As measured, unstrained WO3 (P21/c) has an electron mass of 0.9 m_e (298 K, approximate value). WC predicts that tetragonal tungstia (P4/ncc) (+1.2% biaxial strain in the (001) plane) has an effective mass of electrons of 0.24 m_0.